{"formula": "tetragonal NiO (nickel monoxide)", "sg": "I4/mmm", "case": "point defect Fe_Ni, 25% Fe-doped, under +2.4% (001) epitaxial strain", "xc": "PBE", "remark": "not the ground state", "cell parameter a [Å]": 3.045, "average distance from the impurity site to the 6 nearest atoms [Å]": 2.128, "volume change per atom [%]": 1.629}
{"formula": "trigonal InGa3Te2Se2", "sg": "P3m1", "case": "point defect Hg_Ga (site 2 of 3), site fraction 1/12", "xc": "PBE+D3(BJ)", "cell parameter a [Å]": 4.020, "c lattice constant [Å]": 16.15, "average distance from the impurity site to the 4 nearest atoms [Å]": 2.667, "volume change per atom [%]": -0.193}